Computed values

free-standing rutile (P42/mnm) SnO<sub>2</sub>(001) slab with 10 cation layers, surface loading of 1 HF for every 23 Å² of each face by one-shot HSE06 on r2SCAN+rVV10 orbitals and geometries (remark: not checked against measurements; sensitive to the arrangement of H) -> change in ionisation energy from the bare film (from the bulk band edge, mean of both faces) 1.86 eV
bare cubic TaN(100), distorted, F atom (bonded to W, and to Ta of the surface; F-W 2.10 Å, F-surface Ta 2.13 Å; one of 4 alike) of intact adsorbed WF6, coverage 0.65 per nm² by r2SCAN on r2SCAN+rVV10 geometries (remark: the thin slab distorts; the surface is metastable, as it has a lower form; a lower magnetic state wasn't used; a bond of the surface opens) -> Bader charge of F (ground state) -0.71 e, Bader charge of F (with the core hole, counting its charge) -0.03 e, adsorbate's gain of Bader electrons with the core hole (which overstates the charge transfer) 0.53, range of the initial-state F 1s shifts over the like atoms (highest less lowest) 0.68 eV
AlAu in P2<sub>1</sub>/m, vacancy on the Al sublattice complexed with C at an interstitial site, 2e-site Al vacancy, first neighbor Au at 2.59 Å, β of 92° by r2SCAN + defect scattering theory (remark: not checked against measurements; may depend on the cell's size; only metastable, as the same atoms are lower as a pair) -> residual resistivity in the dilute limit (averaged over directions) 41.9 μΩ cm per at.%, residual resistivity in the dilute limit (along a) 63.5 μΩ cm per at.%, residual resistivity in the dilute limit (along b) 39.0 μΩ cm per at.%, residual resistivity in the dilute limit (along c) 23.2 μΩ cm per at.%
bare monoclinic HfO2(001), F atom (in F3Si; bonded to Si, and to Hf of the surface) of reacted SiF4 (split into F3Si (on Hf and O) and F (on Hf)), coverage 0.95 per nm² by HSE06 ΔSCF on r2SCAN+rVV10 geometries (remark: its lab check passed, but had no case like this; the surface is metastable, as it has a lower form; other products may be lower) -> core-level F 1s binding energy (from the vacuum level of the adsorbate-free surface, calibrated to one measured line) 693.99 eV
C in Fd-3m, (311) face, slab t = 18.2 Å, (1×1) relaxed, layer spacing at cut d = 0.80 Å, C site 2.03 Å below top atom by DFT-r2SCAN -> outward displacement from the bulk site 0.01 Å, lateral displacement from the bulk site 0.00 Å, Bader charge 0.00 e, shortest C-C distance 1.54 Å
ZB GaAs, Pd substituting for Ga, charge -1, spin 1, about C3v symmetry, nucleus: As with 3 Ga at 2.42 to 2.45 Å and 1 Pd at 2.44 Å, 2.44 Å from the atom with the most spin, mean of 3 alike by PBEsol on HSE06 geometries (remark: the ground state is unsure; sensitive to the k-mesh) -> quadrupole coupling eQVzz/h of ⁷⁵As -20.3 MHz, net spin on the atom (in its Voronoi cell) 0.196 electrons
surface step CH<sub>3</sub>N(CH<sub>2</sub>)CH<sub>2</sub>* → CH<sub>3</sub>NCH<sub>2</sub>* + CH<sub>2</sub>* on aluminum/copper-terminated θ-CuAl<sub>2</sub>(101) by rev-vdW-DF2 -> N-C distance in the transition state (breaking bond) 2.17 Å, magnitude of the transition state's imaginary frequency (rigid slab) 390 cm-1, net Bader charge on the adsorbate in the transition state -1.78 e, zero-point correction to the forward barrier -0.13 eV
ZnGaInO<sub>4</sub> in P2/m, F at an interstitial site, Ga and Zn ordered in rows, charge +2, spin 3/2, about Cs symmetry, nucleus: In with 6 O at 2.14 to 2.25 Å, 7.38 Å from the atom with the most spin, mean of 2 alike by DFT-HSE06 (remark: the sign means little, as η is near 1) -> quadrupole coupling eQVzz/h of ¹¹⁵In 145 MHz, field-gradient asymmetry η 0.90
reaction Ni(CH2CHCH2)(Cp)* → Ni(Cp)* + CH2CHCH2* on Al/Ni-terminated NiAl(110) precovered with 12.8 Al per nm², 0.94 nm² of surface per periodic cell by RPBE//rev-vdW-DF2 (remark: the surface itself rearranges; the barrier may be far too high, as the path may not begin at the reactant's lowest pose) -> activation barrier from the adsorbed reactant 1.29 eV
reaction CoCp(CO)2* → Co(cyclo[CCHCHCHCH])(CO)2* + H* on Co/Si-terminated CoSi2(110) by optB88-vdW//rev-vdW-DF2 (remark: this method puts whole depositions too far uphill) -> reaction energy (each species adsorbed separately) -0.44 eV
bare Cu(111), Hf atom (bonded to 4 N, and to Cu of the surface) of intact adsorbed Hf(NEtMe)4, coverage 0.67 per nm² by r2SCAN+rVV10 -> shortest bond length Hf-N 2.04 Å, longest bond length Hf-N 2.14 Å, bond length Hf-Cu (to the surface) 3.07 Å, height above the adsorbate-free surface's top heavy atom 2.9 Å
the gas-phase ligand exchange AlH(CH3)2 + TiCl4 → AlH(CH3)Cl + Ti(CH3)Cl3 by PBE0-D3(BJ)//ωB97X-D3(BJ) (remark: not checked against measurements) -> reaction enthalpy at 298 K -11.8 kJ/mol
Y<sub>2</sub>Si<sub>2</sub>O<sub>7</sub> (amorphous), one H2O molecule by transition-state theory on rev-vdW-DF2 on r2SCAN+rVV10 geometries (remark: not checked against measurements; a learned potential made the glass; may hold only below about 10^-6 Pa; for the intact gas, which may also react with the glass; uncertain by an order of magnitude or more; a real film may be far more permeable; in some cells the gas reacts beyond the saddle, or a lower path may be missing, or what the saddle joins is unconfirmed, or the barrier is only a lower bound for its path, or one of the path's saddles is unconfirmed, so the barrier may be too low, or the top is approximate, as no saddle converged) -> log10 of the permeability in mol/(m s Pa) (dilute gas, 25 °C, median over 5 cells) -40.7
TiN in Fm-3m, free-standing 1.26 nm diameter [111] nanowire, 96 atoms per repeat, as Ti48N48 by PBEsol on rescaled r2SCAN geometries -> density of states at the Fermi level 0.465 states/(eV atom)
ordered Hf<sub>0.5</sub>Zr<sub>0.5</sub>O<sub>2</sub> in Pc, Y substituting for Hf complexed with F substituting for O, polar orthorhombic phase, Hf and Zr in alternate (001) planes, charge -1, spin 1/2, on the O site with 1 Hf and 2 Zr at a mean 2.11 Å, about C1 symmetry, nucleus: Hf with 7 O at 2.06 to 2.23 Å, 3.39 Å from the atom with the most spin by DFT-HSE06 (remark: hardly checked against measurements for such a metal; this charge is never the stable one; the isotropic part lacks core polarization) -> principal ¹⁷⁷Hf hyperfine value (smallest in size) 26.1 MHz, principal ¹⁷⁷Hf hyperfine value (middle in size) 28.2 MHz, principal ¹⁷⁷Hf hyperfine value (largest in size) 28.9 MHz
h-BN, vacancy on the B sublattice complexed with a N-on-B antisite, at the measured lattice, charge -2, spin 1/2, about C1 symmetry, nucleus: B with 3 N at 1.43 to 1.47 Å, 2.46 Å from the atom with the most spin by r2SCAN on HSE06 geometries (remark: in a test radical the isotropic part was over 25% off the all-electron value) -> isotropic ¹¹B hyperfine coupling a -2.15 MHz, axial ¹¹B hyperfine coupling b (A∥ = a + 2b) 0.59 MHz
the reaction MoOCl3* → MoOCl2* + Cl* on Mo(110) precovered with 10.7 H per nm², 1.12 nm² cell by harmonic transition-state theory on RPBE//rev-vdW-DF2 (remark: the barrier may be too low, as DFT didn't follow the whole path; may be too fast, as any rise to the separated fragments isn't counted) -> log10 of the reaction probability per collision from the gas (300 °C, if the layer doesn't block it) 0.0
Ge in Fd-3m, ordered alloy formed by replacing 1 out of every 16 Ge atoms with Bi, Ge<sub>15</sub>Bi (F-43m), uncharged cell, stretched in the [111] direction with all other strains free to relax by HSE06 on r2SCAN geometries (remark: not checked against measurements; a rough estimate, from a coarse k-mesh; the structure may change to another form before the highest stress; earlier instabilities weren't tested) -> ideal tensile strength (estimated at r2SCAN's peak strain) 11.8 GPa
Si-I, H at an interstitial site complexed with Ag at a substitutional site, charge 0, spin 1, about C3v symmetry, nucleus: H with 1 Si at 1.49 Å and 1 Ag at 1.96 Å, part of the defect, 3.16 Å from the atom with the most spin by PBEsol on HSE06 geometries (remark: not fully relaxed) -> isotropic ¹H hyperfine coupling a -0.57 MHz, axial ¹H hyperfine coupling b (A∥ = a + 2b) 0.59 MHz, net spin on the atom (in its Voronoi cell) 0.032 electrons
AlOs in Pm-3m, Br bound to the Os vacancy, Br coordination: 8 Al + 6 Os by DFT-r2SCAN -> vibrational energy ħω of Br in the fixed host (lowest of three modes) 13 meV, vibrational energy ħω of Br in the fixed host (middle of three modes) 13 meV, vibrational energy ħω of Br in the fixed host (highest of three modes) 13 meV
AlRh in Pm-3m, Ti substituting for Al, chemical-potential range limited by precipitation of the pure elements or by vacancies forming spontaneously, without other compounds as competing phases by PBEsol on r2SCAN geometries (remark: not checked against measurements) -> solution energy (Rh-rich, Ti from bulk Ti) -1.70 eV, solution energy (Al-rich, Ti from bulk Ti) 0.24 eV
dangling bond on a silicon atom with two Si and one O nearest neighbors, in the vicinity of the HfSiO<sub>4</sub>/Si(001) interface, 0.7 Å into the Si from interface 1, the upper (001) face of Si against HfSiO4, total charge 0, reaction: Si-H + H′2 → Si-H′ + HH′ by DFT-r2SCAN (remark: one path at one site in one model; the same calculation in HSE06 missed its lab check) -> forward barrier 2.13 eV
the aqueous cleavage of the Si-F bond of Si(SiH3)3-F (a cluster model of silicon after a halogen's etch) by acid hydrolysis with H3O⁺, 6 further explicit waters, etchant at 1 mol/L, an alternative to the lowest path found, associative path by LC-ωPBE-D3(BJ)/SMD//B3LYP-D4 (remark: this method missed its lab check; rough, as a constrained structure stands in for a saddle; probably too high, as the hydronium must stay beside the bond) -> Gibbs energy barrier at 25 °C (largest rise from the reactants or any minimum reached first) 62.8 kJ/mol
amorphous indium gallium zinc oxide with an atomic ratio of In:Ga:Zn = 1:1:2, O atom (bonded to 1 Ga and 3 Zn; 3.01 Å from the defect) at an O vacancy (charge +2; the missing O was bonded to 2 Ga and 1 Zn; nearest metals Zn at 2.6 Å, Ga at 2.9 Å, Ga at 3.0 Å, Zn at 3.1 Å and Zn at 3.2 Å) by DFT-r2SCAN (remark: not checked against measurements; a learned potential made the glass; includes a lasting rearrangement of the glass; without the cell's charged background, about 0.2 eV higher per unit of positive charge; with the core hole its sign may differ) -> initial-state O 1s binding-energy shift (relative to its element's mean in the defect-free film) 0.98 eV, initial-state O 1s binding-energy shift (relative to the same atom without the defect) 0.41 eV